First-principles data

a-InGaZnO₄ (cooling rate 3 K/ps), O atom (bonded to 1 In, 1 Ga and 1 Zn; 3.91 Å from the defect) at an O vacancy (charge +2; the missing O was bonded to 3 In; nearest metals In at 1.9 Å, In at 2.3 Å, In at 2.3 Å, Ga at 3.0 Å and Ga at 3.5 Å) | r2SCAN (remark: not checked against measurements; a learned potential made the glass; without the cell's charged background, about 0.2 eV higher per unit of positive charge; with the core hole its sign may differ) | initial-state O 1s binding-energy shift (relative to its element's mean in the defect-free film): -0.58 eV | initial-state O 1s binding-energy shift (relative to the same atom without the defect): -0.02 eV
indium gallium oxide (amorphous, 1 In per 1 Ga), O atom (bonded to 4 In; 3.27 Å from the defect) at interstitial H (charge +1; as a hydroxyl; nearest metals In at 2.7 Å, Ga at 2.7 Å, In at 2.7 Å, Ga at 2.8 Å and In at 2.9 Å) | r2SCAN (remark: not checked against measurements; a learned potential made the glass; includes a lasting rearrangement of the glass; without the cell's charged background, about 0.2 eV higher per unit of positive charge; with the core hole its sign may differ) | initial-state O 1s binding-energy shift (relative to its element's mean in the defect-free film): 0.32 eV | initial-state O 1s binding-energy shift (relative to the same atom without the defect): 0.10 eV
amorphous In-Ga-Zn oxide (In:Ga:Zn = 1:1:4), O atom (bonded to 2 In and 1 Zn; to 2 In and 2 Zn without the defect; 3.54 Å from the defect) at interstitial H (charge -1; as a hydroxyl; nearest metals Ga at 2.5 Å, Zn at 2.7 Å, In at 2.8 Å, Ga at 3.4 Å and Zn at 3.6 Å) | r2SCAN (remark: not checked against measurements; a learned potential made the glass; metals trap two of the electrons, and in HSE06 such forms are almost never as stable as charge +1; includes a lasting rearrangement of the glass; without the cell's charged background, about 0.2 eV higher per unit of positive charge; with the core hole its sign may differ) | initial-state O 1s binding-energy shift (relative to its element's mean in the defect-free film): -1.10 eV | initial-state O 1s binding-energy shift (relative to the same atom without the defect): -1.02 eV
amorphous In-Ga-Zn oxide (In:Ga:Zn = 5:1:6), O atom (bonded to 1 In, 1 Ga and 1 Zn; 1.54 Å from the defect) at interstitial H (charge -1; as a hydroxyl; nearest metals Zn at 2.4 Å, Zn at 2.5 Å, Zn at 2.5 Å, Ga at 2.7 Å and In at 2.8 Å) | r2SCAN (remark: not checked against measurements; a learned potential made the glass; it may ionize in a larger cell; metals trap two of the electrons, and in HSE06 such forms are almost never as stable as charge +1; includes a lasting rearrangement of the glass; without the cell's charged background, about 0.2 eV higher per unit of positive charge; with the core hole its sign may differ) | initial-state O 1s binding-energy shift (relative to its element's mean in the defect-free film): 0.00 eV | initial-state O 1s binding-energy shift (relative to the same atom without the defect): 0.15 eV